First-principles data

compound; case; theory; remark; O K-edge σ_abs at peak 1 of 2 [Mb]; σ_abs at O K-edge peak 2 of 2 [Mb]
amorphous InGaZnO_x (In/Ga/Zn molar ratio 1/2/1); "O atom (of a hydroxyl; neighbours Zn at 2.06 Å (which has 4 O), In at 2.20 Å (6 O), In at 2.32 Å (6 O); H at 0.983 Å; 0.98 Å from the defect) at interstitial H (charge +1; as a hydroxyl; nearest metals Zn at 2.4 Å, Ga at 2.4 Å, In at 2.6 Å, In at 2.6 Å and In at 2.7 Å), 1 eV broadening, energy scale calibrated to ZnO's measured peak"; LAK with a full core hole on r2SCAN geometries; "not checked against measurements; a learned potential made the glass"; 1.37; 1.13